Simulation summary

BeZn2SeTe2 [P6_3mc, No. 186]
functional: MACE-MPA-0 (machine-learned potential)
stiffness matrix element C44: 19.34 GPa
Hill-averaged Poisson ratio: 0.303
polycrystalline longitudinal elastic wave velocity v_l: 4.106 km/s
aggregate shear-wave velocity V_S: 2.184 km/s
Debye temperature from elastic constants: 247.0 K